Computed values

At the HSE06 on r²SCAN geometries level, a Ga atom (neighbours O at 1.87, 1.88 and 1.91 Å; H at 1.52 Å; nearest metal Ga at 3.01 Å; 1.52 Å from the defect) at interstitial H (charge -1; as H on metal; nearest metals Ga at 1.5 Å, Zn at 2.2 Å, Zn at 2.3 Å, Zn at 2.9 Å and Zn at 3.4 Å) in amorphous Ga-Zn-O with Ga:Zn = 1:2 (remark: such values missed their lab check; a learned potential made the glass; usually not the lowest form at this charge) shows a ⁷¹Ga quadrupolar coupling constant C_Q of -29.8 MHz and an electric-field-gradient (EFG) asymmetry η of 0.50.
At the LAK on r²SCAN geometries level, a Ga atom (bonded to 4 O; 3.79 Å from the defect) at interstitial H (charge +1; as a hydroxyl; nearest metals Ga at 2.4 Å, Ga at 2.6 Å, Zn at 2.7 Å, Zn at 2.9 Å and In at 3.2 Å) in amorphous InGaZnO4 of low density (4.75 g/cm³) (remark: such values missed their lab check; a learned potential made the glass; the sign means little, as η is near 1) shows a ⁷¹Ga quadrupolar coupling constant C_Q of 17.7 MHz.
According to r²SCAN with semicore states, a Ga atom (bonded to 5 O at 1.86 to 2.09 Å) in a-In–Ga–Zn–O with cation ratio In:Ga:Zn = 2:1:1 (melt-quench model no. 7, without defects) (remark: such values missed their lab check; a learned potential made the glass) has a ⁷¹Ga quadrupolar coupling constant C_Q of -18.9 MHz.
According to LAK on r²SCAN geometries, a Ga atom (bonded to 4 O; 3.25 Å from the defect) at interstitial H (charge -1; as a hydroxyl; nearest metals Ga at 2.3 Å, In at 2.4 Å, In at 2.4 Å, Zn at 2.5 Å and Ga at 2.5 Å) in a-In–Ga–Zn–O with cation ratio In:Ga:Zn = 2:2:1 (remark: such values missed their lab check; a learned potential made the glass; it may ionize in a larger cell; metals trap two of the electrons, and in HSE06 such forms are almost never as stable as charge +1) has a ⁷¹Ga quadrupolar coupling constant C_Q of -7.8 MHz.
At the LAK on r²SCAN geometries level, a Ga atom (bonded to 4 O; 3.97 Å from the defect) at an O vacancy (charge +2; the missing O was bonded to 1 In, 1 Ga and 1 Zn; nearest metals Ga at 1.9 Å, In at 2.1 Å, Zn at 2.3 Å, Zn at 3.2 Å and Zn at 3.3 Å) in a-In–Ga–Zn–O with cation ratio In:Ga:Zn = 1:1:4 (remark: such values missed their lab check; a learned potential made the glass; includes a lasting rearrangement of the glass) shows a ⁷¹Ga quadrupolar coupling constant C_Q of -14.4 MHz.
According to LAK on r²SCAN geometries, a Ga atom (with a share of the trapped electrons; neighbours O at 1.86, 1.89 and 1.90 Å; nearest metal In at 2.64 Å; 2.92 Å from the defect) at an O vacancy holding one H (charge -1; as H on metal; the missing O was bonded to 2 In and 1 Ga; nearest metals In at 1.8 Å, In at 2.2 Å, Ga at 2.9 Å, Ga at 3.2 Å and Ga at 3.2 Å) in amorphous In-Ga oxide (In:Ga = 2:1) (remark: such values missed their lab check; a learned potential made the glass; it may ionize in a larger cell; metals trap two of the electrons, and in HSE06 such forms are almost never as stable as charge +1) has a ⁷¹Ga quadrupolar coupling constant C_Q of -9.9 MHz and an electric-field-gradient (EFG) asymmetry η of 0.48.
At the HSE06 on r²SCAN geometries level, a Ga atom (neighbours O at 1.84, 1.98, 1.98 and 2.01 Å; H at 1.60 Å; nearest metal Ga at 2.92 Å; 1.6 Å from the defect) at an O vacancy holding two H (charge 0; as two H on metals; the missing O was bonded to 3 Ga; nearest metals Ga at 1.6 Å, Ga at 1.8 Å, Ga at 2.7 Å, Ga at 2.8 Å and Ga at 3.4 Å) in amorphous Ga2O3 (remark: such values missed their lab check; a learned potential made the glass) shows a ⁷¹Ga quadrupolar coupling constant C_Q of 4.6 MHz and an electric-field-gradient (EFG) asymmetry η of 0.79.
According to LAK on r²SCAN geometries, a Ga atom (bonded to 5 O; 3.86 Å from the defect) at an O vacancy holding one H (charge +1; as H on metal; the missing O was bonded to 2 In and 2 Zn; nearest metals Zn at 1.8 Å, Zn at 1.9 Å, In at 2.2 Å, In at 2.6 Å and Ga at 3.4 Å) in a-In–Ga–Zn–O with cation ratio In:Ga:Zn = 2:1:2 (remark: such values missed their lab check; a learned potential made the glass) has a ⁷¹Ga quadrupolar coupling constant C_Q of 11.7 MHz.
According to LAK on r²SCAN geometries, a Ga atom (bonded to 4 O; 3.96 Å from the defect) at an O vacancy holding one H (charge -1; as H on metal; the missing O was bonded to 1 In, 1 Ga and 1 Zn; nearest metals Ga at 2.1 Å, Zn at 2.3 Å, Zn at 3.1 Å, In at 3.4 Å and Zn at 3.5 Å) in a-In–Ga–Zn–O with cation ratio In:Ga:Zn = 1:3:6 (remark: such values missed their lab check; a learned potential made the glass; it may ionize in a larger cell; metals trap two of the electrons, and in HSE06 such forms are almost never as stable as charge +1) has a ⁷¹Ga quadrupolar coupling constant C_Q of -18.4 MHz.
At the HSE06 on r²SCAN geometries level, a Ga atom (bonded to 4 O at 1.83 to 1.87 Å) in amorphous Ga-Zn-O with Ga:Zn = 2:1 (melt-quench model no. 2, without defects) (remark: such values missed their lab check; a learned potential made the glass) shows a ⁷¹Ga quadrupolar coupling constant C_Q of 16.6 MHz.
According to r²SCAN, a Ga atom (bonded to 4 O; 3.80 Å from the defect) at an O vacancy (charge +2; the missing O was bonded to 1 In and 2 Ga; nearest metals Ga at 1.8 Å, Ga at 2.2 Å, In at 2.7 Å, Ga at 3.5 Å and Ga at 3.5 Å) in amorphous In-Ga oxide (In:Ga = 1:2) (remark: such values missed their lab check; a learned potential made the glass; includes a lasting rearrangement of the glass) has a ⁷¹Ga quadrupolar coupling constant C_Q of 15.5 MHz and an electric-field-gradient (EFG) asymmetry η of 0.83.
At the HSE06 on r²SCAN geometries level, a Ga atom (bonded to 5 O at 1.89 to 1.99 Å) in a-In–Ga–Zn–O with cation ratio In:Ga:Zn = 10:1:1 (melt-quench model no. 2, without defects) (remark: such values missed their lab check; a learned potential made the glass) shows a ⁷¹Ga quadrupolar coupling constant C_Q of 7.4 MHz.
According to HSE06 on r²SCAN geometries, a Ga atom (bonded to 4 O; 3.25 Å from the defect) (the lower in coupling of 2 such) at interstitial H (charge -1; as a hydroxyl; nearest metals Zn at 2.2 Å, In at 2.5 Å, In at 2.7 Å, Ga at 3.3 Å and Ga at 3.3 Å) in amorphous In-Ga-Zn oxide (In:Ga:Zn = 3:1:2) (remark: such values missed their lab check; a learned potential made the glass; the structure isn't a minimum in HSE06; it may ionize in a larger cell; metals trap two of the electrons, and in HSE06 such forms are almost never as stable as charge +1; includes a lasting rearrangement of the glass) has a ⁷¹Ga quadrupolar coupling constant C_Q of -16.7 MHz.
At the r²SCAN with semicore states level, a Ga atom (bonded to 4 O at 1.80 to 1.92 Å) in amorphous Ga-Zn oxide (Ga:Zn = 5:1) (defect-free, quenched sample 1) (remark: such values missed their lab check; a learned potential made the glass) shows a ⁷¹Ga quadrupolar coupling constant C_Q of 17.7 MHz.
At the LAK on r²SCAN geometries level, a Ga atom (bonded to 4 O; to 5 O without the defect; 2.36 Å from the defect) at an O vacancy (charge +2; the missing O was bonded to 1 In, 2 Ga and 1 Zn; nearest metals Ga at 2.4 Å, Zn at 2.5 Å, In at 2.5 Å, Ga at 2.8 Å and Ga at 3.6 Å) in a-In–Ga–Zn–O with cation ratio In:Ga:Zn = 1:2:1 (remark: such values missed their lab check; a learned potential made the glass) shows a ⁷¹Ga quadrupolar coupling constant C_Q of 14.5 MHz.
According to LAK on r²SCAN geometries, a Ga atom (bonded to 5 O; 3.64 Å from the defect) at interstitial H (charge -1; as H on metal; nearest metals Zn at 1.6 Å, Ga at 1.8 Å, Ga at 2.7 Å, Ga at 3.4 Å and Ga at 3.4 Å) in a-In–Ga–Zn–O with cation ratio In:Ga:Zn = 1:4:1 (remark: such values missed their lab check; a learned potential made the glass; usually not the lowest form at this charge) has a ⁷¹Ga quadrupolar coupling constant C_Q of 15.4 MHz.
According to r²SCAN with semicore states, a Ga atom (bonded to 4 O at 1.84 to 1.89 Å) in amorphous In-Ga-O with In:Ga = 1:1 (melt-quench model no. 3, without defects) (remark: such values missed their lab check; a learned potential made the glass) has a ⁷¹Ga quadrupolar coupling constant C_Q of 14.6 MHz.
At the HSE06 on r²SCAN geometries level, a Ga atom (bonded to 5 O; 3.51 Å from the defect) at an O vacancy (charge +2; the missing O was bonded to 2 In and 1 Zn; nearest metals In at 2.2 Å, In at 2.5 Å, Zn at 2.7 Å, Ga at 3.4 Å and Ga at 3.5 Å) in amorphous In-Ga-Zn oxide (In:Ga:Zn = 1:3:2) (remark: such values missed their lab check; a learned potential made the glass; includes a lasting rearrangement of the glass) shows a ⁷¹Ga quadrupolar coupling constant C_Q of -10.2 MHz.
According to HSE06 on r²SCAN geometries, a Ga atom (bonded to 4 O; 3.79 Å from the defect) at an O vacancy holding two H (charge 0; as two H on metals; the missing O was bonded to 2 Ga and 1 Zn; nearest metals Ga at 1.8 Å, Zn at 1.9 Å, Ga at 2.2 Å, Zn at 3.2 Å and Ga at 3.2 Å) in amorphous Ga-Zn oxide (Ga:Zn = 1:1) (remark: such values missed their lab check; a learned potential made the glass) has a ⁷¹Ga quadrupolar coupling constant C_Q of 5.8 MHz.
At the HSE06 on r²SCAN geometries level, a Ga atom (bonded to 5 O at 1.86 to 2.13 Å) (the higher in coupling of 2 such) in amorphous In-Ga-Zn oxide (In:Ga:Zn = 4:1:1) (defect-free, quenched sample 4) (remark: such values missed their lab check; a learned potential made the glass; the sign means little, as η is near 1) shows a ⁷¹Ga quadrupolar coupling constant C_Q of 9.5 MHz.